Computed values

According to B3LYP-D4/C-PCM, the first saddle point for Ge-N bond cleavage in GeF₃-NHGe(OH)₃, a cluster model of an oxidised germanium nitride surface, by HCl in water (3 further explicit waters, etchant at 1 mol/L, its parts already together, associative path; at this point: Ge-Cl forms) has a Ge-N distance (bond to the leaving group) of 1.784 Å, a magnitude of the imaginary frequency of 44 cm-1, a Ge-Cl distance (forming bond) of 3.305 Å and an angle between the forming bond and the bond to the leaving group of 72 degrees.
At the r2SCAN+rVV10 level, an O(Hf)2 dangling-bond defect near the a-HfO₂/ML-MoS₂ interface (1.4 Å into the amorphous HfO2 from interface 2, total charge +1, reaction: O-H + H on an anion → bare O + H2) (remark: one path at one site in one model; not checked against measurements) shows an energy of the initial state relative to the neutral dangling bond alone, H2 in the gas and a hole at the valence edge of monolayer MoS2 of -4.95 eV.
At the rev-vdW-DF2 level, atomic H adsorbed on Ir(111) precovered with 2.5 hfac per nm² (1.61 nm² cell, hfac: hexafluoroacetylacetonate) (remark: this method missed its lab check on clean surfaces) shows a formation energy (against H2(g)) of -0.46 eV.
At the RPBE//r2SCAN+rVV10 level, the etch step (*O)SiF3 + HF(g) + iPrOH(g) → *OH + CH3(CH(CH3)(OH))(g) + SiF4(g) (HF breaking the last Si-O back bond, with iPrOH as the proton's relay; once the site has reacted with 2 HF) on amorphous SiO2 with 4.1 OH per nm² (at the Si that starts bonded to F at 1.56, F at 1.57, F at 1.57 and O at 1.60 Å, whose 1.60 Å bond breaks, 1.45 nm² cell) (remark: r2SCAN+rVV10 missed its lab check on barriers; one patch of a glass that a learned potential made; one site of one small amorphous model; the saddle covers only part of the step; the surface is metastable, as it has a lower form) shows an activation barrier (from the adsorbed state) of 0.55 eV, a transition-state energy (relative to the separated reactants) of 0.15 eV and an overall barrier (largest rise from any state to a later one, desorption included) of 0.55 eV.
At the r2SCAN with half a core hole level, an O atom (of a hydroxyl; neighbours Zn at 2.01 Å (which has 4 O), Ga at 2.01 Å (5 O); H at 0.966 Å; 0.97 Å from the defect) at interstitial H (charge +1; as a hydroxyl; nearest metals Ga at 2.4 Å, Ga at 2.4 Å, Zn at 2.4 Å, Ga at 2.8 Å and Zn at 3.1 Å) in amorphous In-Ga-Zn oxide (In:Ga:Zn = 1:4:1) (remark: such values missed their lab check; a learned potential made the glass) shows a shift of the onset of the O K-edge absorption (relative to the same atom without the defect) of 2.30 eV and a shift of the centroid of the O K-edge absorption (relative to the same atom without the defect) of 1.51 eV.
According to HSE, the N–Ta complex (N_O–Ta_Zr) in m-ZrO₂ (charge -1, spin 1/2, on the O site with 4 Zr at a mean 2.21 Å, about C1 symmetry, nucleus: O with 2 Zr at 2.07 to 2.14 Å and 1 Ta at 2.10 Å, 2.1 Å from the atom with the most spin) has an isotropic ¹⁷O hyperfine coupling a of 2.94 MHz, an axial ¹⁷O hyperfine coupling b (A∥ = a + 2b) of -1.50 MHz, a quadrupole coupling eQVzz/h of ¹⁷O of -1.43 MHz, a field-gradient asymmetry η of 0.38, a net spin on the atom (in its Voronoi cell) of 0.017 electrons and a net p spin on the atom (in its PAW sphere) of -0.003 electrons.
According to RPBE//rev-vdW-DF2, an adlayer of atomic F on Al-terminated D023-ZrAl3(110) (1.47 nm² cell) (remark: not checked against measurements) has a mean formation energy per adsorbate (0.7 per nm², against F2(g)) of -4.31 eV and a mean formation energy per adsorbate (2.0 per nm², against F2(g)) of -4.33 eV.
According to PBE0-D3(BJ)//ωB97X-D3(BJ), the gas-phase dissociative ionization e⁻ + Cu(nacnac)(NCMe) → Cu(nacnac) + MeCN⁺ + 2 e⁻ (NCMe: acetonitrile, nacnac: N,N'-dimethyl-2,4-pentanediiminato) (remark: not checked against measurements) has a thermochemical threshold energy at 0 K of 12.77 eV.
According to HISS, oxygen vacancy in amorphous mixed In–Zn oxide, metal ratio In:Zn = 1:2 (156-atom sample no. 7, Fermi level at the conduction band minimum, against ½O2) (remark: a learned potential made the glass; not checked against measurements) has a formation energy at the most stable site (charge 0) of 2.74 eV.
At the optB88-vdW//rev-vdW-DF2 level, SiN(CH₂CH(CH₃)(O))(CH₃)₂ adsorbed at the (111) facet of Ni (remark: the same calculation in rev-vdW-DF2 missed its lab check) shows a formation energy (against CH4(g), H2O(g), NH3(g), SiH4(g) and H2(g)) of 2.54 eV.
At the ωB97X-D3(BJ) level, the gas-phase ligand exchange TiH(N(CH3)2)2Cl + SiH4 → TiH2(N(CH3)2)2 + SiH3Cl shows a Ti-Cl distance (reacting bond in the first reactant) of 2.24 Å, a Ti-Cl Mayer bond order (reacting bond in the first reactant) of 1.00, a Hirshfeld charge on the Ti in the first reactant of 0.43 e, a Si-H distance (reacting bond in the second reactant) of 1.48 Å, a Si-H Mayer bond order (reacting bond in the second reactant) of 0.96 and a Hirshfeld charge on the Si in the second reactant of 0.29 e.
According to DD-r2SCAN, Au on Si's site next to S on Si's site in diamond cubic Si (space group Fd-3m) (net spin 1 μB at charge 0 and 0 μB at charge -1) (remark: such values missed their lab check) has a relaxation energy (charge 0, from the geometry of charge -1) of 0.14 eV, a Huang Rhys factor (charge 0, from the geometry of charge -1) of 8.9, an effective phonon energy (charge 0, along the 0/-1 configuration coordinate) of 16 meV, a relaxation energy (charge -1, from the geometry of charge 0) of 0.12 eV, a Huang Rhys factor (charge -1, from the geometry of charge 0) of 8.1 and an effective phonon energy (charge -1, along the 0/-1 configuration coordinate) of 15 meV.